With PBE0-D3(BJ)//ωB97X-D3(BJ), we obtain for the gas-phase dissociative ionization e⁻ + Si(OH)3(OMe) → Si(OH)2(OMe)⁺ + OH + 2 e⁻ (remark: not checked against measurements) a thermochemical threshold E$_{th}$(0 K) of 12.20 eV.